Si-doped GaAs (F-43m, 3.4×10²⁰ cm⁻³, 1.56% of Ga sites substituted), periodic neutral impurities, r2SCAN lattice of the undoped host, spin-orbit coupling neglected by TASK on r2SCAN geometries (remark: the same calculation in HSE06 missed its lab check; the sampled k-points may miss some valleys) -> EF relative to the VB edge 2.051 eV, optical band gap widening 0.561 eV, electron conductivity effective mass 0.191 mₑ, plasma energy Ep without background dielectric screening 1.57 eV
3C-SiC (F-43m) with Sb on 3.12% of the Si sites (1.5×10²¹ cm⁻³), periodic array of neutral dopants, at the undoped r2SCAN lattice, no spin-orbit coupling by HSE06 on r2SCAN geometries (remark: this method missed its lab check) -> EF relative to the VB edge 2.822 eV, electron conductivity effective mass 0.361 mₑ, plasma energy Ep without background dielectric screening 2.40 eV
4.5×10²⁰ cm⁻³ As-doped SiC (polytype 3C, F-43m, C-site dopant fraction 0.926%), periodic neutral impurities, r2SCAN lattice of the undoped host, spin-orbit coupling neglected by TASK on r2SCAN geometries (remark: the same calculation in HSE06 missed its lab check) -> EF relative to the VB edge 2.227 eV, electron conductivity effective mass 0.307 mₑ, plasma energy Ep without background dielectric screening 1.42 eV
Cl-doped In₂O₃ (Ia-3, 4.17% of O sites substituted, 1.9×10²¹ cm⁻³), periodic neutral impurities, r2SCAN lattice of the undoped host, spin-orbit coupling neglected by HSE06 on r2SCAN geometries (remark: this method missed its lab check) -> EF relative to the VB edge 4.213 eV, optical band gap widening 1.652 eV, electron conductivity effective mass 0.432 mₑ, plasma energy Ep without background dielectric screening 2.47 eV
InGaZnO₄:Si (R3m, 25% substitution on the Ga site, [Si] = 3.1×10²¹ cm⁻³), crystal with separate Ga and Zn layers, neutral dopants in a periodic supercell, undoped r2SCAN lattice parameters, without SOC by LAK on r2SCAN geometries (remark: the same calculation in HSE06 missed its lab check; the Fermi level is uncertain) -> EF relative to the VB edge 3.851 eV, optical band gap widening 1.878 eV
InGaZnO₄:Zr (R3m, 11.1% substitution on the Ga site, [Zr] = 1.4×10²¹ cm⁻³), crystal with separate Ga and Zn layers, neutral dopants in a periodic supercell, undoped r2SCAN lattice parameters, without SOC by TASK on r2SCAN geometries (remark: the same calculation in HSE06 missed its lab check) -> EF relative to the VB edge 3.967 eV, optical band gap widening 1.312 eV, electron conductivity effective mass 0.482 mₑ, plasma energy Ep without background dielectric screening 1.98 eV
antimony-doped 4H-SiC (P6_3mc) containing 1.0×10²¹ cm⁻³ of substitutional Sb_Si (2.08% of that sublattice), charge-neutral periodic doping, hexagonal site bonded to 4 carbon atoms, cell fixed to the undoped r2SCAN lattice, dopant site symmetry 3m, no spin-orbit interaction by TASK on r2SCAN geometries (remark: the same calculation in HSE06 missed its lab check; another form is close in energy, and other methods may prefer it) -> EF relative to the VB edge 3.291 eV, electron conductivity effective mass 0.420 mₑ, plasma energy Ep without background dielectric screening 1.82 eV
cubic In₂O₃ (space group Ia-3) in which Ta replaces 3.12% of the In atoms (9.5×10²⁰ cm⁻³), ordered array of neutral impurities, 6 nearest-neighbor O, pure host's r2SCAN lattice, local symmetry 2, spin-orbit coupling neglected by HSE06 on r2SCAN geometries (remark: this method missed its lab check; another form is close in energy, and other methods may prefer it) -> EF relative to the VB edge 4.167 eV, optical band gap widening 1.606 eV, electron conductivity effective mass 0.460 mₑ, plasma energy Ep without background dielectric screening 2.39 eV
heavily doped Si (Fd-3m) with Bi substituting for 1.56% of the host atoms (7.7×10²⁰ cm⁻³), periodic neutral impurities, r2SCAN lattice of the undoped host, spin-orbit coupling neglected by r2SCAN meta-GGA (remark: the same calculation in HSE06 missed its lab check) -> EF relative to the VB edge 0.943 eV, electron conductivity effective mass 0.363 mₑ, plasma energy Ep without background dielectric screening 1.72 eV
GaAs (F-43m) with Se on 1.56% of the As sites (3.4×10²⁰ cm⁻³), periodic array of neutral dopants, at the undoped r2SCAN lattice, no spin-orbit coupling by TASK on r2SCAN geometries (remark: the same calculation in HSE06 missed its lab check; the sampled k-points may miss some valleys) -> EF relative to the VB edge 2.073 eV, optical band gap widening 0.583 eV, electron conductivity effective mass 0.195 mₑ, plasma energy Ep without background dielectric screening 1.56 eV
7.6×10²⁰ cm⁻³ Sb-doped SiC (polytype 3C, F-43m, Si-site dopant fraction 1.56%), periodic neutral impurities, r2SCAN lattice of the undoped host, spin-orbit coupling neglected by r2SCAN meta-GGA (remark: the same calculation in HSE06 missed its lab check) -> EF relative to the VB edge 2.123 eV, electron conductivity effective mass 0.345 mₑ, plasma energy Ep without background dielectric screening 1.74 eV
InGaZnO₄:Zr (R3m, 25% substitution on the Ga site, [Zr] = 3.1×10²¹ cm⁻³), crystal with separate Ga and Zn layers, neutral dopants in a periodic supercell, undoped r2SCAN lattice parameters, without SOC by r2SCAN meta-GGA (remark: the same calculation in HSE06 missed its lab check; the Fermi level is uncertain) -> EF relative to the VB edge 3.851 eV, optical band gap widening 2.107 eV
S-doped InAs (F-43m, 6.25% of As sites substituted, 1.1×10²¹ cm⁻³), periodically repeated neutral impurity, at the pure host's r2SCAN+rVV10 lattice constants, SOC not included by LAK on r2SCAN geometries (remark: the same calculation in HSE06 missed its lab check; the sampled k-points may miss some valleys) -> EF relative to the VB edge 1.820 eV, optical band gap widening 1.338 eV, electron conductivity effective mass 0.271 mₑ, plasma energy Ep without background dielectric screening 2.38 eV
β-Ga₂O₃ (space group C2/m) doped with 3.2×10²¹ cm⁻³ Hf (8.33% substitution on the Ga sublattice), charge-neutral periodic doping, site bonded to 6 oxygen atoms, cell fixed to the undoped r2SCAN lattice, no spin-orbit interaction by HSE06 on r2SCAN geometries (remark: this method missed its lab check) -> EF relative to the VB edge 6.016 eV, optical band gap widening 1.891 eV, electron conductivity effective mass 0.570 mₑ, plasma energy Ep without background dielectric screening 2.77 eV
arsenic-doped 4H-SiC (P6_3mc) containing 1.0×10²¹ cm⁻³ of substitutional As_Si (2.08% of that sublattice), neutral dopant in a periodic supercell, quasi-cubic site with 4 C neighbors, undoped r2SCAN lattice parameters, 3m site symmetry, without SOC by r2SCAN meta-GGA (remark: the same calculation in HSE06 missed its lab check; another form is close in energy, and other methods may prefer it) -> EF relative to the VB edge 2.896 eV, electron conductivity effective mass 0.452 mₑ, plasma energy Ep without background dielectric screening 1.75 eV
InGaZnO4 (R3m) with Ti on 6.25% of the Ga sites (7.7×10²⁰ cm⁻³), crystal with Ga and Zn in separate layers, periodic array of neutral dopants, at the undoped r2SCAN lattice, no spin-orbit coupling by LAK on r2SCAN geometries (remark: the same calculation in HSE06 missed its lab check) -> EF relative to the VB edge 2.993 eV, optical band gap widening 1.023 eV, electron conductivity effective mass 0.409 mₑ, plasma energy Ep without background dielectric screening 1.61 eV
β-Ga₂O₃ (space group C2/m) doped with 3.2×10²¹ cm⁻³ Nb (8.33% substitution on the Ga sublattice), neutral dopant in a periodic supercell, site coordinated by 6 O, undoped r2SCAN lattice parameters, Cs site symmetry, without SOC by LAK on r2SCAN geometries (remark: the same calculation in HSE06 missed its lab check; dopant states pin the Fermi level, so the carrier count is an estimate) -> EF relative to the VB edge 4.080 eV, optical band gap widening 0.831 eV
heavily doped Si (Fd-3m) with Sb substituting for 0.781% of the host atoms (3.9×10²⁰ cm⁻³), periodic neutral impurities, r2SCAN lattice of the undoped host, spin-orbit coupling neglected by HSE06 on r2SCAN geometries (remark: this method missed its lab check) -> EF relative to the VB edge 1.284 eV, electron conductivity effective mass 0.332 mₑ, plasma energy Ep without background dielectric screening 1.27 eV
heavily molybdenum-doped ZnO (P63mc, 2.78% of the zinc replaced, 1.2×10²¹ dopant atoms/cm³), neutral impurities periodically arranged on sites of 3m symmetry, undoped crystal's r2SCAN cell dimensions, no spin-orbit interaction by TASK on r2SCAN geometries (remark: the same calculation in HSE06 missed its lab check; the Fermi level is uncertain; dopant states pin the Fermi level, so the carrier count is an estimate) -> EF relative to the VB edge 3.428 eV, optical band gap widening 1.548 eV
InAs (F-43m) with Se on 1.56% of the As sites (2.8×10²⁰ cm⁻³), periodic array of neutral dopants, at the undoped r2SCAN+rVV10 lattice, no spin-orbit coupling by TASK on r2SCAN geometries (remark: the same calculation in HSE06 missed its lab check; the sampled k-points may miss some valleys) -> EF relative to the VB edge 1.774 eV, optical band gap widening 1.217 eV, electron conductivity effective mass 0.259 mₑ, plasma energy Ep without background dielectric screening 1.22 eV
InGaZnO₄:Hf (R3m, 11.1% substitution on the Zn site, [Hf] = 1.4×10²¹ cm⁻³), crystal with separate Ga and Zn layers, neutral dopants in a periodic supercell, undoped r2SCAN lattice parameters, without SOC by LAK on r2SCAN geometries (remark: the same calculation in HSE06 missed its lab check) -> EF relative to the VB edge 3.936 eV, optical band gap widening 1.961 eV, electron conductivity effective mass 0.626 mₑ, plasma energy Ep without background dielectric screening 2.45 eV
S-doped InAs (F-43m, 5.6×10²⁰ cm⁻³, 3.12% of As sites substituted), periodically repeated neutral impurity, at the pure host's r2SCAN+rVV10 lattice constants, SOC not included by r2SCAN meta-GGA (remark: the same calculation in HSE06 missed its lab check; the sampled k-points may miss some valleys) -> EF relative to the VB edge 1.431 eV, optical band gap widening 1.416 eV, electron conductivity effective mass 0.243 mₑ, plasma energy Ep without background dielectric screening 1.78 eV
Si-doped GaAs (F-43m, 6.9×10²⁰ cm⁻³, 3.12% of Ga sites substituted), periodic neutral impurities, r2SCAN lattice of the undoped host, spin-orbit coupling neglected by r2SCAN meta-GGA (remark: the same calculation in HSE06 missed its lab check; the sampled k-points may miss some valleys) -> EF relative to the VB edge 1.600 eV, optical band gap widening 0.724 eV, electron conductivity effective mass 0.200 mₑ, plasma energy Ep without background dielectric screening 2.17 eV
Te-doped InAs (F-43m, 2.8×10²⁰ cm⁻³, 1.56% of As sites substituted), periodically repeated neutral impurity, at the pure host's r2SCAN+rVV10 lattice constants, SOC not included by LAK on r2SCAN geometries (remark: the same calculation in HSE06 missed its lab check; the sampled k-points may miss some valleys) -> EF relative to the VB edge 1.661 eV, optical band gap widening 1.153 eV, electron conductivity effective mass 0.243 mₑ, plasma energy Ep without background dielectric screening 1.26 eV
4.5×10²⁰ cm⁻³ As-doped SiC (polytype 3C, F-43m, Si-site dopant fraction 0.926%), periodic neutral impurities, r2SCAN lattice of the undoped host, spin-orbit coupling neglected by LAK on r2SCAN geometries (remark: the same calculation in HSE06 missed its lab check) -> EF relative to the VB edge 2.407 eV, electron conductivity effective mass 0.337 mₑ, plasma energy Ep without background dielectric screening 1.35 eV
ZnO:Sb (P6_3mc, N_Sb = 8.8×10²⁰ cm⁻³, substitutional on 2.08% of the Zn sublattice), neutral impurities periodically arranged on sites of 3m symmetry, undoped crystal's r2SCAN cell dimensions, no spin-orbit interaction by r2SCAN meta-GGA (remark: the same calculation in HSE06 missed its lab check; another form is close in energy, and other methods may prefer it) -> EF relative to the VB edge 2.325 eV, optical band gap widening 1.208 eV, electron conductivity effective mass 0.481 mₑ, plasma energy Ep without background dielectric screening 1.59 eV
Bi-doped Si (Fd-3m, 3.12 at.% substitutional Bi, 1.5×10²¹ cm⁻³), periodic neutral impurities, r2SCAN lattice of the undoped host, spin-orbit coupling neglected by LAK on r2SCAN geometries (remark: the same calculation in HSE06 missed its lab check) -> EF relative to the VB edge 1.378 eV, electron conductivity effective mass 0.382 mₑ, plasma energy Ep without background dielectric screening 2.36 eV
InGaZnO₄:Hf (R3m, 11.1% substitution on the Ga site, [Hf] = 1.4×10²¹ cm⁻³), crystal with separate Ga and Zn layers, neutral dopants in a periodic supercell, undoped r2SCAN lattice parameters, without SOC by HSE06 on r2SCAN geometries (remark: this method missed its lab check) -> EF relative to the VB edge 4.287 eV, optical band gap widening 1.304 eV, electron conductivity effective mass 0.449 mₑ, plasma energy Ep without background dielectric screening 2.05 eV
heavily fluorine-doped ZnO (P63mc, 6.25% of the oxygen replaced, 2.6×10²¹ dopant atoms/cm³), periodic neutral impurities, r2SCAN lattice of the undoped host, spin-orbit coupling neglected by TASK on r2SCAN geometries (remark: the same calculation in HSE06 missed its lab check) -> EF relative to the VB edge 3.490 eV, optical band gap widening 1.659 eV, electron conductivity effective mass 0.568 mₑ, plasma energy Ep without background dielectric screening 2.54 eV
SnO₂ (P42/mnm) at a substitutional Sb doping level of 5.7×10²⁰/cm³ (2.08% of Sn positions), periodic neutral impurities, r2SCAN lattice of the undoped host, spin-orbit coupling neglected by r2SCAN meta-GGA (remark: the same calculation in HSE06 missed its lab check) -> EF relative to the VB edge 2.600 eV, optical band gap widening 0.941 eV, electron conductivity effective mass 0.345 mₑ, plasma energy Ep without background dielectric screening 1.51 eV
3C polytype of SiC (F-43m) with bismuth substituting for 6.25% of the silicon at a dopant density of 3.0×10²¹ cm⁻³, periodic neutral impurities, r2SCAN lattice of the undoped host, spin-orbit coupling neglected by r2SCAN meta-GGA (remark: the same calculation in HSE06 missed its lab check) -> EF relative to the VB edge 2.670 eV, electron conductivity effective mass 0.426 mₑ, plasma energy Ep without background dielectric screening 3.13 eV
ZnO:In (P6_3mc, N_In = 8.8×10²⁰ cm⁻³, substitutional on 2.08% of the Zn sublattice), periodic neutral impurities, r2SCAN lattice of the undoped host, spin-orbit coupling neglected by LAK on r2SCAN geometries (remark: the same calculation in HSE06 missed its lab check) -> EF relative to the VB edge 2.370 eV, optical band gap widening 1.024 eV, electron conductivity effective mass 0.445 mₑ, plasma energy Ep without background dielectric screening 1.65 eV